Calculations on Rb2CuGaF6 (space group Fm-3m) with DFT-HSE06 yield a heat of formation of -2.56 eV/atom. Calculations on YCl3 (space group C2/m) with r2SCAN+rVV10 yield a density of 2.71 g cm⁻³ and an E_coh of 4.75 eV/atom. In experiments on it, the density is 2.67 g/cm³ and the cohesive energy is 4.64 eV per atom (heats of formation). Calculations on NiCoTbSi6 (space group Cmcm) (element: Ni) with r2SCAN, with a core hole yield a site-averaged nickel 2p3/2 XPS binding energy calculated with a core hole of 854.15 eV and a site-to-site spread in Ni 2p3/2 binding energy (max − min) of 0.00 eV. Calculations on CaBi (space group P63/mmc) with DFT-PBEsol yield a lowest principal resistivity ρ_min at 300 K (phonon scattering only) of 8.03 μΩ-cm, a resistivity anisotropy ρ_max/ρ_min of 14.10, a ρph(77 K) from Ziman's resistivity formula of 4.31 μΩ-cm, a temperature coefficient of the phonon-limited resistivity at 300 K of 0.35 % per K, a τ_Drude(300 K) of 10.6 fs and a PBEsol plasma energy of 4.68 eV. With DFT-r2SCAN, we obtain for Na2PtB2O6 (space group R-3) a max/min LTC anisotropy at 300 K (DFT-r2SCAN + BTE) of 1.97, a 300 K lattice thermal conductivity (LTC) in the lowest-κ direction from r2SCAN Boltzmann transport calculations of 4.85 W/(m K), a r2SCAN Boltzmann-equation mean phonon linewidth relative to frequency at 300 K of 1.7 %, a lattice thermal conductivity along the most conductive direction at 300 K (BTE, r2SCAN) of 9.56 W/(m K), a mean free path above which phonons carry half of the heat at 300 K (Boltzmann transport, r²SCAN) of 29.3 nm and an average LTC at 300 K excluding isotope scattering, from r2SCAN Boltzmann transport calculations of 8.08 W/(m K). Calculations on stannic selenite (space group P-3) with DFT-r2SCAN yield an average volume per atom of 15.3 Å3/atom. With Boltzmann equation in PET-MAD, on a structure that the potential relaxed and DFT didn't, we obtain for colquiriite-type GaCaLiF6 (temperature: 300) a coherence fraction κC/κL at 300 K (MLIP, BTE) of 15 %, a τ_4ph⁻¹/τ_tot⁻¹ for heat-carrying phonons at T = 300 K (machine-learned potential, Boltzmann equation) of 8 % and a phonon MFP at 50% of cumulative κL at 300 K from the Boltzmann transport equation with an MLIP of 19.5 nm. Calculations on Ga2La2I (space group P63/mmc) with phonons alone in r2SCAN, at 300 K yield an electronic mean free path ℓ at T = 300 K calculated with r²SCAN of 5.4 nm. With r2SCAN+rVV10, we obtain for half-Heusler PtMgSb a magnetization M of 0.00 μ_B/atom. Calculations on spinel Sc2CdSe4 with r2SCAN+rVV10 yield a hole effective mass in the heaviest direction of 0.71 m₀, a splitting between the top two valence bands at the VBM of 0.00 eV, a smallest splitting between the lowest and next conduction bands near the conduction band minimum of 0.73 eV, a closest approach in energy of the top valence band to the next lower band around the VBM of 0.00 eV and an average effective mass of the heavier carrier of 0.71 m₀. Calculations on SiO2H2F2 (space group Pbca) with the Bethe-Salpeter equation (on r2SCAN's bands, from G0W0's gap) yield a theoretical excitation energy of the lowest bright exciton (using the G0W0 quasiparticle gap) of 10.31 eV. Calculations on Cs2Sr2W3O12 (space group C2) with DFT-r2SCAN yield a density of 5.19 g cm⁻³, an E_hull (compound itself excluded from the hull) of 50 meV atom⁻¹ and an E_coh of 5.96 eV/atom. With r2SCAN+rVV10, from the optical spectrum, we obtain for YGeS (space group P4/nmm) a conduction-electron plasma energy of 5.62 eV. Calculations on InTiZr2 (space group P4/mmm) with DFT-PBEsol yield an electrical resistivity of a square nanowire 8 nm wide at 300 K of 52.0 μΩ-cm. With DFT-r2SCAN, we obtain for silicon mononitride (space group Cmc21) an E_hull (compound itself excluded from the hull) of 144 meV atom⁻¹. Calculations on Sb2SeI (space group R-3m) with rev-vdW-DF2 yield a magnetization M of 0.00 μ_B/atom.